Computed values

With B2GP-PLYP-D3(BJ)//ωB97X-D3(BJ), we obtain for dissociative electron attachment to gas-phase IrCl(PF3) forming PF3⁻ and IrCl (remark: not checked against measurements) a thermochemical threshold energy at 0 K of 2.88 eV.

With r2SCAN+rVV10, we obtain for single Ta atom on freestanding pristine monolayer 1H-MoSe2 (at the transition state for passing through) (remark: the top is a crossing of two electronic states; the highest hop lies on one face, not in the crossing) a deformation energy of the sheet of 1.37 eV.

Calculations on an O atom (bonded to 3 In and 1 Zn; 2.92 Å from the defect) at an O vacancy holding two H (charge 0; as two H on metals; the missing O was bonded to 2 In and 1 Ga; nearest metals In at 1.8 Å, Ga at 2.1 Å, In at 2.4 Å, Ga at 3.1 Å and Zn at 3.4 Å) in In-Ga-Zn oxide (amorphous, 3:1:2 metal atomic ratio) with r2SCAN (remark: not checked against measurements; a learned potential made the glass; includes a lasting rearrangement of the glass; with the core hole its sign may differ) yield an initial-state O 1s binding-energy shift (relative to its element's mean in the defect-free film) of 0.29 eV and an initial-state O 1s binding-energy shift (relative to the same atom without the defect) of 0.20 eV.

Calculations on interstitial H in non-crystalline Ga-Zn oxide of metal ratio Ga:Zn = 1:5 (Fermi level at the conduction band minimum, against ½H2) with HISS (remark: a learned potential made the glass; not checked against measurements; some of its traps are shallow in r2SCAN, and may ionise in a larger cell) yield a standard deviation over sites of the formation energy (charge -1) of 0.34 eV.

Calculations on HfCl4 adsorbed on a full inhibitor layer of ethanol (bound by EtOH + OH* → C2H5O* + H2O; 5.4 per nm²), less one molecule per cell, on a-Al2O3 with an OH site density of 7.2 sites/nm² (1.11 nm² cell) with transition-state theory on r2SCAN+rVV10 (remark: not checked against measurements; one patch of a glass that a learned potential made; the slab has a lower form; with estimated vibrations) yield a Arrhenius activation energy of molecular desorption (250 °C) of 1.48 eV, a log10 of the prefactor of molecular desorption in s⁻¹ (250 °C) of 17.7, a log10 of the rate constant of molecular desorption in s⁻¹ (150 °C) of 0.0, a log10 of the rate constant of molecular desorption in s⁻¹ (250 °C) of 3.4 and a log10 of the rate constant of molecular desorption in s⁻¹ (350 °C) of 5.7.

With r2SCAN+rVV10, we obtain for an MFM capacitor at 0 V (ferroelectric: tetragonal P4mm PbZr0.5Ti0.5O3 (001), both electrodes: Cu (001)) (17 cation planes thick, ending in (Zr,Ti)O2, ordered alloy, fcc Cu strained to fit the film, abrupt single-domain model, at the interface that the polarization points toward) (remark: not checked against measurements) an areal density of contacts from the film's Zr to the electrode's Cu of 15.7 per nm², a shortest length of contacts from the film's Zr to the electrode's Cu of 2.57 Å, a mean length of contacts from the film's Zr to the electrode's Cu of 3.21 Å, an areal density of contacts from the film's Ti to the electrode's Cu of 12.6 per nm², a shortest length of contacts from the film's Ti to the electrode's Cu of 2.89 Å and a mean length of contacts from the film's Ti to the electrode's Cu of 2.93 Å.

With ωB97M-V//ωB97X-D3(BJ), we obtain for the gas-phase ion-pair formation e⁻ + hfac → CF3CCHC(O)CF3⁺ (rearranged) + O⁻ + e⁻ (parent molecule: the neutral radical of the hexafluoroacetylacetonato ligand) (remark: not checked against measurements) a thermochemical threshold energy at 0 K of 12.31 eV.

With HSE06 on r2SCAN+rVV10 geometries, we obtain for polar orthorhombic (Pca21) HfO2 ((001) film at -2% biaxial strain, uniform polarization reversal with oxygen crossing the cation planes, through Pbcm) (remark: not checked against measurements) a switching barrier of 188.9 meV per formula unit.

With HSE06, we obtain for interstitial Cu in ZrO2 (space group P42/nmc) a distance from the Cu atom to its nearest neighbour, O (charge +3) of 1.92 Å, a distance from the Cu atom to its nearest neighbour, O (charge +2) of 1.94 Å, a distance from the Cu atom to its nearest neighbour, O (charge +1) of 2.07 Å and a distance from the Cu atom to its nearest neighbour, O (charge -1) of 2.02 Å.

Calculations on the aqueous cleavage of the Si-Si bond of SiF2-Si on an edge of a ten-atom cage cut from silicon and capped with H, as on a (100) face (a cluster model of silicon) by OH⁻ (3 further explicit waters, etchant at 1 mol/L, associative path) with ωB97M-V/C-PCM//B3LYP-D4 (remark: this method missed its lab check; the change with temperature is unreliable; rough, as its top isn't a saddle) yield a log10 of the Eyring rate per bond in s⁻¹ (80 °C, 1 mol/L of etchant) of 4.8.

With r2SCAN, we obtain for a Ga atom (neighbours O at 1.85, 1.85 and 1.85 Å; nearest metal Ga at 2.80 Å; 1.7 Å from the defect) with the most spin in its sphere at an O vacancy (charge +1; the missing O was bonded to 2 Ga and 2 Zn; nearest metals Ga at 1.7 Å, Zn at 2.0 Å, Ga at 2.5 Å, Zn at 2.7 Å and Zn at 2.9 Å) in a-GaZnO (Ga:Zn = 1:1) (remark: not checked against measurements; a learned potential made the glass; this method's Ga and In couplings were 30 to 70% too small in two measured radicals; the isotropic part lacks core polarization; this form is never the stable one in HSE06) an isotropic ⁶⁹Ga hyperfine coupling of 1850 MHz, a principal ⁶⁹Ga hyperfine value (smallest in size) of 1783 MHz, a principal ⁶⁹Ga hyperfine value (middle in size) of 1785 MHz and a principal ⁶⁹Ga hyperfine value (largest in size) of 1983 MHz.

Calculations on an O atom (bonded to 3 In and 1 Ga at 1.86 to 2.38 Å) in amorphous In-Ga oxide (In:Ga = 3:1) (defect-free, quenched sample 3) with LAK on r2SCAN geometries (remark: such values missed their lab check; a learned potential made the glass) yield a quadrupole coupling C_Q of ¹⁷O of 1.85 MHz.

Calculations on an As DB (neighbors: 2 Ga, 1 Al) near the Al2O3/GaAs(001) interface (As-terminated GaAs) (1.0 Å into the GaAs from interface 2, the lower As-terminated (001) face of GaAs against Al2O3, total charge 0, reaction: among the atoms of As• + HF, a step that breaks As-H and Al-F and forms As-H and Al-F) with RPBE (remark: one path at one site in one model; a more direct path may be much lower; an end point may not be fully relaxed; more than one step, with one saddle converged; not checked against measurements) yield an energy of the transition state relative to the neutral passivated site alone and a free H atom of -0.74 eV.

With HISS, we obtain for O interstitial in amorphous In-Ga-Zn-O (In:Ga:Zn = 5:1:6) (at a site where it rests at charge 0 as a peroxide ion, with O bonded to Zn at 2.00 Å, In at 2.18 Å, and O bonded to Zn at 2.05 Å, In at 2.20 Å, In at 2.34 Å, Fermi level at the conduction band minimum, against ½O2) (remark: a learned potential made the glass; not checked against measurements, and a related check on crystals missed; one site in one model; includes a lasting rearrangement of the glass) a formation energy (charge -2) of -1.58 eV.

Calculations on the reaction Ru(dmpd)2 → C14H21Ru* + H* (by C-H scission; Ru(dmpd)2 = bis(2,4-dimethylpentadienyl)ruthenium) at a full inhibitor layer of butanethiol (bound by BuSH → C4H9S* + ½ H2; 5.7 per nm²), less one molecule per cell, on pristine Ru(0001) (1.57 nm² cell, gas at 10 Pa) with transition-state theory on rev-vdW-DF2//r2SCAN+rVV10 (remark: not checked against measurements; a product has no bond to the surface, and might desorb; an unconfirmed saddle; with estimated vibrations) yield a log10 of the net rate per site in s⁻¹, ignoring competing reactions (150 °C) of -31.7, a log10 of the net rate per site in s⁻¹, ignoring competing reactions (250 °C) of -26.2 and a log10 of the net rate per site in s⁻¹, ignoring competing reactions (350 °C) of -22.4.

Calculations on SiH2N(CH3)2 adsorbed on Si/Ti-terminated C54-TiSi2(131) (axes a < b < c) with r2SCAN+rVV10//rev-vdW-DF2 (remark: the same calculation in rev-vdW-DF2 missed its lab check) yield a formation energy (against CH4(g), NH3(g), SiH4(g) and H2(g)) of -0.56 eV.